First-principles data

## CdHg5S6 (P1, no. 1)
HSE06+D3(BJ) results
computed maximum gap around the Fermi energy: 2.087 eV
computed gap between the highest occupied and lowest unoccupied levels: 2.087 eV

## Ga7N2P3As2 (P1, no. 1), point defect C_N (site 2 of 2), 1/4 substitution
HSE results
computed maximum gap around the Fermi energy: 0.472 eV
computed gap between the highest occupied and lowest unoccupied levels: 0.000 eV

## YAlSi (I41md), (110) surface, 4.3 Å film
r²SCAN results
mean nearest-neighbor separation: 2.610 angstrom
extent of the slab's atomic coordinates along the surface normal: 2.792 angstrom
smallest interatomic separation: 2.421 angstrom

## Ti4FePd3 (P4/mmm), (110) surface, 10.0 Å film
HSE12s results
WF: 4.03 eV

## Ni5InTe (P4/mmm, no. 123), point defect Va_Te[0], 28-atom host supercell
GGA-PBEsol results
D(E) averaged from about 0.4 eV below to about 0.4 eV above EF: 0.963 states/eV per atom

## HfSn2S2Te2Se2 (Cm)
DFT-LDA results
remark: doubtful: it includes the strain energy of another functional's geometry
E_mix (ref. HfSn2S2Se4 and HfSn2S2Te4, both Cm): -0.373 meV/atom

## ordered W0.75Mo0.25Ru3 (Pmm2, no. 25), point defect Va_W[0] (site 3 of 3), 32-atom cell, chemical potentials of the pure elements
rev-vdW-DF2 results
remark: doubtful: it includes the strain energy of another functional's geometry
E_form: 3.44 eV

## Ti2Rh (I4/mmm), (110) surface, 8.6 Å film
r²SCAN+D3(BJ)-ATM results
WF: 4.22 eV

## TiIrCoAl (F-43m, no. 216), point defect Fe_Ir, 1/8 substitution
BEEF-vdW results
remark: doubtful: it includes the strain energy of another functional's geometry
energy of substitution: 1.04 eV

## ZnO (F-43m)
r²SCAN results
unit cell dimension a: 4.553 angstrom
measured: a = 4.47 Å (zinc-blende)

## VNi3 (P63/mmc)
r²SCAN results
unit cell dimension a: 4.938 angstrom
c-axis lattice parameter: 4.116 angstrom
D_calc: 8.673 g/cm3
mean nearest-neighbor separation: 2.464 angstrom
mean interatomic distance between vanadium and its 12 nearest neighbouring atoms: 2.487 angstrom

## HgP2 (Cm), As substituting for P (site 2 of 2), 1 in 24
HISS results
computed maximum gap around the Fermi energy: 0.764 eV
computed gap between the highest occupied and lowest unoccupied levels: 0.764 eV

## Mg4Ag3 (R-3, no. 148), point defect Va_Ag[0], supercell of 28 atoms, under silver-rich conditions
vdW-DF-cx results
remark: doubtful: it includes the strain energy of another functional's geometry
E_form: 0.97 eV

## CuZnAs (Cmc21), Si substituting for As, 1 in 8
MS1 results
D(E) averaged from about 0.4 eV below to about 0.4 eV above EF: 0.109 states/eV per atom

## Co2Si (Pnma, no. 62), point defect Mn_Co (site 1 of 2), 1/16 substitution
HSE results
remark: doubtful: it includes the strain energy of another functional's geometry
energy of substitution: -1.15 eV

## Ca2Pt3InGa4 (C222, no. 21), point defect Zn_Ga (site 1 of 3), 1/12 substitution
r²SCAN results
unit cell dimension a: 5.948 angstrom
lattice parameter b: 5.972 angstrom
c-axis lattice parameter: 10.99 angstrom
doped-site bond distance d_avg, averaged over the 4 nearest neighbours: 2.559 angstrom
volume change per atom: -0.158 %